* Ga5AlSb6 [R3]: r2SCAN-L (remark: doubtful: it includes the strain energy of another functional's geometry) formation energy from the elements -0.2 eV/atom
* Mg₂LaAg [F4̄3m, no. 216]: DFT-PBEsol formation energy from the elements -0.2 eV/atom
* CoIrGe2 [Pmn21]: r2SCAN-L formation energy from the elements -0.2 eV/atom
* H₄MgCdO₄ [P1, no. 1]: optB86b-vdW formation energy from the elements -1.5 eV/atom
* HfPdCuGa [F-43m]: MACE-MPA-0 (machine-learned potential) formation energy from the elements -0.5 eV/atom
* Cs₂InCl₅ [I4mm, no. 107]: DFT-PBEsol formation energy from the elements -1.7 eV/atom
* Sr₄Se₃Te [I4/mmm, no. 139]: PET-MAD-S 1.6 (machine-learned potential) formation energy from the elements -2.3 eV/atom
* TiTaWMo [Pm, no. 6]: DFT (LDA) formation energy from the elements -0.1 eV/atom
* CsRbH₂Se₂ [Pm, no. 6]: RPA@r2SCAN formation energy from the elements -0.8 eV/atom
* BaMoS₄ [I4₁/a, no. 88]: DFT-PBEsol formation energy from the elements -1.0 eV/atom
* HfPdAgSi2 [I-4m2]: DFT-PBEsol formation energy from the elements -0.5 eV/atom
* ScGe₂SbSe₅ [Cm, no. 8]: optPBE-vdW formation energy from the elements -0.6 eV/atom
* Ta₅NbN₁₀ [Amm2, no. 38]: DFT-r2SCAN formation energy from the elements -1.2 eV/atom
* LaGaTeSe [Pmc21]: DFT-PBEsol formation energy from the elements -1.3 eV/atom
* BePbS2 [Pmc21]: vdW-DF3-opt1 formation energy from the elements -0.8 eV/atom
* MgSn₂Se₂Te [P3m1, no. 156]: PET-OMAD-S (machine-learned potential) formation energy from the elements -0.6 eV/atom
* AuGaTe2 [I-42d]: DFT-HSE06 formation energy from the elements -0.3 eV/atom
* Na₂SeI₄ [I4/mmm, no. 139]: DFT-r2SCAN formation energy from the elements -0.9 eV/atom
* Ta3MoSnP3 [Amm2]: WC (remark: doubtful: it includes the strain energy of another functional's geometry) formation energy from the elements -0.6 eV/atom
* CaGa₂Se₄ [Cccm, no. 66]: DFT-r2SCAN formation energy from the elements -1.2 eV/atom
* PdCu₂Al₃ [P4/mmm, no. 123]: OFR2 formation energy from the elements -0.4 eV/atom
* Ta₂Nb₄C₃ [P3m1, no. 156]: DFT-r2SCAN formation energy from the elements -0.7 eV/atom
* AgMg₂AlO₄ [I4̄2m, no. 121]: rVV10 (remark: doubtful: it includes the strain energy of another functional's geometry) formation energy from the elements -2.5 eV/atom
* KNbTe₂ [P6̄m2, no. 187]: PET-OMat-S (machine-learned potential) formation energy from the elements -0.7 eV/atom
* SrAuZnGa2 [I-4m2]: vdW-DF-cx formation energy from the elements -0.5 eV/atom
* Fe2InPb [Imm2]: r2SCAN+rVV10 (remark: doubtful: it includes the strain energy of another functional's geometry) formation energy from the elements 0.2 eV/atom
* LaNiAgGa [R3m, no. 160]: DFT-HSE06 formation energy from the elements -0.4 eV/atom
* CuGe₂Sb₃ [Imm2, no. 44]: DFT-HSE06 formation energy from the elements 0.1 eV/atom
* MgCd3S2Se2 [R3m]: SG4 formation energy from the elements -0.7 eV/atom
* LiSe [Immm]: r2SCAN+D3(BJ) (remark: doubtful: it includes the strain energy of another functional's geometry) formation energy from the elements -1.0 eV/atom
* ScTiB₄ [Immm, no. 71]: DFT (LDA) (remark: doubtful: it includes the strain energy of another functional's geometry) formation energy from the elements -1.0 eV/atom
* Mg₃HfPd₄ [P4/mmm, no. 123]: BLYP (remark: doubtful: it includes the strain energy of another functional's geometry) formation energy from the elements -0.8 eV/atom